First-principles data

| Crystal | Space group | Method | Result |
|---|---|---|---|
| Cu2FeO7Sc3 | R3m, rhombohedral | r2SCAN+U | largest atomic moment 3.78 μB; magnetisation 0.00 T; lead of parallel spins over the best other order -247 meV per magnetic atom |
| Mn3Zn2Ge5 | Cmcm | r²SCAN | largest atomic moment 3.62 μB; magnetisation 0.00 T; size of the spin polarisation at Fermi level 7 %; lead of parallel spins over the best other order -76 meV per magnetic atom |